Computed values

a free-standing (-111) film of 3 cation layers cut from monoclinic (P21/c) ZrO2, with 4 × (O replaced by 2 F) on each face per 44 Å² cell; LDA on r²SCAN+rVV10 geometries (remark: not checked against measurements); surface energy (mean of both faces, relative to the crystal and free HF and H2O at 0 K) -1.25 J/m²; energy relative to the bulk monoclinic (P21/c) phase and free HF and H2O at 0 K -574.9 meV per cation; energy change from the bare film (per O replaced by 2 F, taking up HF and giving off H2O, negative if favorable) -1.759 eV; magnitude of the difference between its faces' vacuum levels 0.00 eV
freestanding (111)-oriented nonpolar Pbcn Hf₀.₅Zr₀.₅O₂ thin film with a thickness of 5 cation layers, Miller indices referred to a 4.9 × 5.7 × 5.2 Å cell, alternating Hf and Zr planes, under +1.5% biaxial strain, clean surfaces; r²SCAN+rVV10 (remark: not checked against measurements); surface energy (mean of both faces, relative to the equally strained crystal) 1.61 J/m²; energy relative to the bulk monoclinic (P21/c) phase without strain 646.9 meV per cation; energy of the equally strained crystal that it was cut from relative to the bulk monoclinic (P21/c) phase without strain 147.4 meV per cation; magnitude of the difference between its faces' vacuum levels 0.12 eV
a free-standing (010) film of 4 cation layers cut from monoclinic (P21/c) HfO2, bare; PBEsol on r²SCAN+rVV10 geometries (remark: not checked against measurements; it may have no barrier to the lower form; only metastable); surface energy (mean of both faces) 2.08 J/m²; energy relative to the bulk monoclinic (P21/c) phase 854.3 meV per cation; magnitude of the difference between its faces' vacuum levels 0.01 eV